Computed values

1. monoclinic Ni8Pt2Co (space group C2/m), biaxial ε∥ = +0.5%, (010) plane: HISS density of states within about 0.4 eV of the Fermi energy 0.275 states/eV per atom, spin polarization near EF -25.67 %, maximum atom-resolved spin moment 2.379 Bohr magnetons
2. triclinic C3H6N10Te3 (space group P1), at a pressure of 2 GPa: LDA density of states within about 0.4 eV of the Fermi energy 0.140 states/eV per atom
3. hexagonal MnNb3O6 (space group P6_322): r²SCAN density of states within about 0.4 eV of the Fermi energy 0.329 states/eV per atom, spin polarization near EF 53.51 %, maximum atom-resolved spin moment 4.401 Bohr magnetons
4. trigonal MoTiW2Te8 (space group P3m1): r²SCAN+rVV10 density of states within about 0.4 eV of the Fermi energy 0.230 states/eV per atom
5. MnVO4 (space group Pmc21): GGA-PBEsol density of states within about 0.4 eV of the Fermi energy 0.568 states/eV per atom, spin polarization near EF -8.92 %, maximum atom-resolved spin moment 2.549 Bohr magnetons
6. triclinic ScICl (space group P1), biaxial ε∥ = -0.75%, (001) plane: r²SCAN+D3(BJ) (remark: doubtful: the average over energy may be far from the value at the Fermi level itself, and can even change the other way) density of states within about 0.4 eV of the Fermi energy 0.575 states/eV per atom
7. Ta4Nb7 (space group P-1): LDA (VWN) density of states within about 0.4 eV of the Fermi energy 1.433 states/eV per atom
8. orthorhombic AlIrO4 (space group Pmmn): TM density of states within about 0.4 eV of the Fermi energy 0.336 states/eV per atom
9. IrMn (space group P4/mmm), +2.4% shear strain between [110] and [001]: r²SCAN density of states within about 0.4 eV of the Fermi energy 1.107 states/eV per atom, ΔE vs. the undeformed cell 3.798 meV/atom, shearing stress 3.689 GPa
10. orthorhombic MoSrO3 (space group Imma), biaxial ε∥ = -1.6%, (001) plane: r²SCAN density of states within about 0.4 eV of the Fermi energy 0.378 states/eV per atom, ΔE vs. the undeformed cell 5.970 meV/atom, mean in-plane stress (negative in compression) -4.862 GPa
11. trigonal Ni4Pt3Ge4 (space group P3m1), +2.4% [0001] uniaxial strain, lateral dimensions fixed: SOGGA density of states within about 0.4 eV of the Fermi energy 0.451 states/eV per atom
12. trigonal Re2Nb2S5Te3 (space group P3m1): LDA density of states within about 0.4 eV of the Fermi energy 0.742 states/eV per atom
13. tetragonal Pd9Cr2Mg (space group I4/mmm): WC (remark: not the ground state) density of states within about 0.4 eV of the Fermi energy 1.207 states/eV per atom, spin polarization near EF 35.51 %, maximum atom-resolved spin moment 2.881 Bohr magnetons
14. rhombohedral VGaMn3Se8 (space group R3m): rMS-RPBEl (remark: doubtful) density of states within about 0.4 eV of the Fermi energy 0.286 states/eV per atom, spin polarization near EF 45.51 %, maximum atom-resolved spin moment 2.908 Bohr magnetons
15. monoclinic HgSn3Pb2Te6 (space group C2/m): TM density of states within about 0.4 eV of the Fermi energy 0.307 states/eV per atom
16. rhombohedral Cr4V3 (space group R-3): BEEF-vdW density of states within about 0.4 eV of the Fermi energy 0.942 states/eV per atom
17. orthorhombic Ga4Ag3PdSrBa (space group I2_12_12_1), +3% strain applied along the [001] axis: r²SCAN density of states within about 0.4 eV of the Fermi energy 0.506 states/eV per atom, ΔE vs. the undeformed cell 1.121 meV/atom, uniaxial stress (+ tensile, − compressive) 0.766 GPa
18. monoclinic PtNi3Ca8 (space group Pm): LAK density of states within about 0.4 eV of the Fermi energy 0.699 states/eV per atom
19. C5H6N2Se4 (space group P-1), at 6 GPa: HSE06+D3(BJ) density of states within about 0.4 eV of the Fermi energy 0.048 states/eV per atom
20. orthorhombic ZnAuLa (space group Pnma), cell parameters taken from CaAuZn: r²SCAN density of states within about 0.4 eV of the Fermi energy 0.614 states/eV per atom
21. tetragonal Ga5Mn2Sc (space group I4/mmm), ferromagnetic (100) sheets with alternating magnetization: GGA-PBEsol density of states within about 0.4 eV of the Fermi energy 0.675 states/eV per atom, maximum atom-resolved spin moment 2.358 Bohr magnetons, ΔE vs. FM start 205.4 meV per Mn atom
22. tetragonal InPdCoHf (space group P4_2/mmc): BEEF-vdW (remark: doubtful) density of states within about 0.4 eV of the Fermi energy 0.633 states/eV per atom, spin polarization near EF -6.09 %, maximum atom-resolved spin moment 0.796 Bohr magnetons
23. orthorhombic RuZrSi (space group Pnma), +2.4% [001] uniaxial strain, lateral dimensions fixed: HSE density of states within about 0.4 eV of the Fermi energy 0.238 states/eV per atom
24. SnPb12Si (space group R3m): BEEF-vdW density of states within about 0.4 eV of the Fermi energy 0.306 states/eV per atom
25. rhombohedral CoBaC2O6 (space group R-3m), FM ordering: optB86b-vdW density of states within about 0.4 eV of the Fermi energy 0.325 states/eV per atom, spin polarization near EF -99.81 %, maximum atom-resolved spin moment 2.585 Bohr magnetons
26. tetragonal InRhFeHf (space group P-42m): SOGGA density of states within about 0.4 eV of the Fermi energy 0.518 states/eV per atom
27. Pt2NiAgCu8 (space group P2/m): r²SCAN density of states within about 0.4 eV of the Fermi energy 0.512 states/eV per atom
28. orthorhombic Cr2IrSbO8 (space group Cmmm), +1.5% [001] uniaxial strain, lateral dimensions fixed: r²SCAN (remark: doubtful) density of states within about 0.4 eV of the Fermi energy 0.206 states/eV per atom, spin polarization near EF 82.67 %, maximum atom-resolved spin moment 2.674 Bohr magnetons, ΔE vs. the undeformed cell 3.382 meV/atom, uniaxial stress (+ tensile, − compressive) 7.331 GPa
29. cubic Cr2CuS4 (space group Fd-3m), Fd-3m symmetry before optimization: SCAN density of states within about 0.4 eV of the Fermi energy 0.329 states/eV per atom, maximum atom-resolved spin moment 2.850 Bohr magnetons
30. Pd2NCl (space group P-6m2), on the lattice of Cu2NCl: r²SCAN density of states within about 0.4 eV of the Fermi energy 0.771 states/eV per atom
31. hexagonal Al3FeZr2 (space group P6_3/mmc): GGA-PBEsol (remark: not the ground state) density of states within about 0.4 eV of the Fermi energy 0.947 states/eV per atom, spin polarization near EF 5.82 %
32. 5H-CrBaO3 (space group P-3m1): GGA-PBEsol (remark: not the ground state) density of states within about 0.4 eV of the Fermi energy 0.475 states/eV per atom, spin polarization near EF 82.80 %, maximum atom-resolved spin moment 1.792 Bohr magnetons